crystal  case  method  remark  substitution energy ΔE_sub (Br source: HBr gas minus 0.5 H2, Si sink: solid Si) [eV]
substitutional Br on one Si site 5.3 Å below the Si-terminated ZrSi2(021) surface  axes c < a < b  rev-vdW-DF2  this method missed its lab check on pure metals  1.62